Simulation summary

Task: estimate the DFT-r2SCAN result for HeLu<sub>2</sub>Hf<sub>2</sub>O<sub>7</sub>(110) surface (Fd-3m).
Answer: E<sub>surf</sub> 1.03 J m⁻²

Q: What does DFT-r2SCAN give for ScCuBaS<sub>3</sub>(011) surface (Cmcm)?
A: The E<sub>surf</sub> is 0.57 J m⁻².

Task: estimate the DFT-r2SCAN result for AlRu<sub>4</sub>Ge<sub>3</sub>(10-11) surface (R3).
Answer: E<sub>surf</sub> 1.93 J m⁻²

Q: What does DFT-r2SCAN give for the (10-10) surface of Zr5RuSb3 (P63/mcm)?
A: The E<sub>surf</sub> is 0.93 J m⁻².

Q: What does DFT-r2SCAN give for Cr<sub>4</sub>Al<sub>3</sub>Mg<sub>4</sub>LuS<sub>16</sub>(101) surface (P2/m)?
A: The E<sub>surf</sub> is 1.06 J m⁻².

Task: estimate the DFT-r2SCAN result for Co<sub>4</sub>MgScB<sub>4</sub>(010) surface (Cmmm) (spin polarization neglected).
Answer: E<sub>surf</sub> 2.02 J m⁻²

Q: What does DFT-PBEsol give for Nb<sub>2</sub>TaB<sub>4</sub>(114) surface (Immm)?
A: The E<sub>surf</sub> is 3.23 J m⁻².

Q: What does DFT-r2SCAN give for the (11-2) surface of Hf4Rh5Ir (C2/m)?
A: The E<sub>surf</sub> is 2.10 J m⁻².

Q: What does DFT-r2SCAN give for CdCu<sub>2</sub>GeTeSe<sub>3</sub>(001) surface (Cm) (remark: may be polar)?
A: The E<sub>surf</sub> is 0.72 J m⁻².

Q: What does r2SCAN+rVV10 give for 1T-molybdenum disulfide(10-12) surface (remark: perhaps lowered by a distortion)?
A: The E<sub>surf</sub> is 0.31 J m⁻².

Task: estimate the r2SCAN+rVV10 result for the (10-14) surface of La2GeS (R-3m).
Answer: E<sub>surf</sub> 0.79 J m⁻²

Q: What does DFT-r2SCAN give for Bi<sub>11</sub>AsF<sub>36</sub>(10-1) surface (C2) (remark: perhaps lowered by a distortion)?
A: The E<sub>surf</sub> is 0.44 J m⁻².

Task: estimate the r2SCAN+rVV10 result for the (111) surface of Y6Al2N (Fm-3m).
Answer: E<sub>surf</sub> 1.24 J m⁻²

Task: estimate the DFT-r2SCAN result for Mn<sub>2</sub>ThGe<sub>2</sub>(103) surface (I4/mmm).
Answer: E<sub>surf</sub> 1.18 J m⁻²

Task: estimate the r2SCAN+rVV10 result for the (01-18) surface of BiInSe3 (R3m).
Answer: E<sub>surf</sub> 0.41 J m⁻²

Task: estimate the DFT-r2SCAN result for LuNaCl<sub>4</sub>(111) surface (Pbcn).
Answer: E<sub>surf</sub> 0.22 J m⁻²

Task: estimate the DFT-r2SCAN result for GaYTeO<sub>6</sub>(10-12) surface (P-31c).
Answer: E<sub>surf</sub> 1.23 J m⁻²

Task: estimate the DFT-r2SCAN result for V<sub>3</sub>K<sub>2</sub>O<sub>8</sub> fresnoite(001) surface (remark: may be polar).
Answer: E<sub>surf</sub> 0.41 J m⁻²

Q: What does DFT-r2SCAN give for spinel Sc<sub>2</sub>ZnO<sub>4</sub>(310) surface?
A: The E<sub>surf</sub> is 1.48 J m⁻².

Q: What does DFT-r2SCAN give for the (10-10) surface of LaPdCd (P-62m)?
A: The E<sub>surf</sub> is 1.03 J m⁻².

Q: What does DFT-r2SCAN give for Ni<sub>5</sub>Ta(131) surface (Cmmm) (spin polarization neglected)?
A: The E<sub>surf</sub> is 2.37 J m⁻².

Q: What does r2SCAN+rVV10 give for MgGd<sub>3</sub>O(100) surface (Pm-3m)?
A: The E<sub>surf</sub> is 1.12 J m⁻².

Q: What does DFT-r2SCAN give for Sc<sub>18</sub>MgY<sub>8</sub>N<sub>27</sub>(02-21) surface (P-3m1)?
A: The E<sub>surf</sub> is 1.49 J m⁻².

Task: estimate the DFT-r2SCAN result for Pd<sub>3</sub>Zr(111) surface (Pm-3m).
Answer: E<sub>surf</sub> 1.58 J m⁻²